DFT results

At the DFT-r2SCAN level, H bound to the Al vacancy in Ta$_{2}$AlC in #194 (hydrogen with 3 Ta in its first coordination shell) (remark: not checked against measurements) shows an interstitial H–vacancy binding energy without zero-point correction (positive = attractive) of 1.23 eV and a ZPE-corrected binding energy of interstitial hydrogen to the vacancy (positive for attraction) of 1.18 eV.
At the RPBE on rescaled r2SCAN geometries level, H bound to the Zr vacancy in ZrB$_{2}$ in #191 (hydrogen with 1 B in its first coordination shell) (remark: not checked against measurements) shows an interstitial H–vacancy binding energy without zero-point correction (positive = attractive) of 1.17 eV and a H–vacancy binding energy (relative to interstitial H, positive for attraction, with r2SCAN ZPE correction) of 1.21 eV.
At the r2SCAN+rVV10 on rescaled r2SCAN geometries level, H bound to the C vacancy in Ta$_{2}$C in #164 (hydrogen with 6 Ta in its first coordination shell) (remark: not checked against measurements) shows an interstitial H–vacancy binding energy without zero-point correction (positive = attractive) of 0.47 eV and a H–vacancy binding energy (relative to interstitial H, positive for attraction, with r2SCAN ZPE correction) of 0.59 eV.
According to DFT-r2SCAN, vacancy-trapped hydrogen in Al in #225 (hydrogen with 3 Al in its first coordination shell) has an interstitial H–vacancy binding energy without zero-point correction (positive = attractive) of 0.46 eV and a ZPE-corrected binding energy of interstitial hydrogen to the vacancy (positive for attraction) of 0.46 eV.
According to RPBE on rescaled r2SCAN geometries, H bound to the C vacancy in WC in #187 (H with 6 W and 8 C neighbors) (remark: not checked against measurements) has an interstitial H–vacancy binding energy without zero-point correction (positive = attractive) of 0.29 eV and a H–vacancy binding energy (relative to interstitial H, positive for attraction, with r2SCAN ZPE correction) of 0.46 eV.
At the RPBE on rescaled r2SCAN geometries level, H bound to the Ni vacancy in Ni$_{3}$Si in #221 (hydrogen with 5 Ni in its first coordination shell) (remark: not checked against measurements) shows an interstitial H–vacancy binding energy without zero-point correction (positive = attractive) of 0.40 eV and a H–vacancy binding energy (relative to interstitial H, positive for attraction, with r2SCAN ZPE correction) of 0.41 eV.
At the DFT-r2SCAN level, H trapped at a vacancy of Si in Mo3Si in Pm-3n (H next to 3 Mo) (remark: not checked against measurements) shows an interstitial H–vacancy binding energy without zero-point correction (positive = attractive) of 1.36 eV and a ZPE-corrected binding energy of interstitial hydrogen to the vacancy (positive for attraction) of 1.47 eV.
According to DFT-r2SCAN, H bound to the Si vacancy in VSi$_{2}$ in #180 (H with 2 V and 1 Si neighbors) (remark: not checked against measurements) has an interstitial H–vacancy binding energy without zero-point correction (positive = attractive) of 1.01 eV and a ZPE-corrected binding energy of interstitial hydrogen to the vacancy (positive for attraction) of 1.07 eV.
According to RPBE on rescaled r2SCAN geometries, H bound to the Si vacancy in RuSi in #221 (H with 2 Ru and 2 Si neighbors) (remark: not checked against measurements) has an interstitial H–vacancy binding energy without zero-point correction (positive = attractive) of 1.12 eV and a H–vacancy binding energy (relative to interstitial H, positive for attraction, with r2SCAN ZPE correction) of 1.17 eV.
At the RPBE on rescaled r2SCAN geometries level, vacancy-trapped hydrogen in Ta in #229 (hydrogen with 5 Ta in its first coordination shell) shows an interstitial H–vacancy binding energy without zero-point correction (positive = attractive) of 0.28 eV and a H–vacancy binding energy (relative to interstitial H, positive for attraction, with r2SCAN ZPE correction) of 0.37 eV.
According to PBEsol on rescaled r2SCAN geometries, vacancy-trapped hydrogen in Rh in #225 (hydrogen with 3 Rh in its first coordination shell) has an interstitial H–vacancy binding energy without zero-point correction (positive = attractive) of 0.48 eV and a H–vacancy binding energy (relative to interstitial H, positive for attraction, with r2SCAN ZPE correction) of 0.44 eV.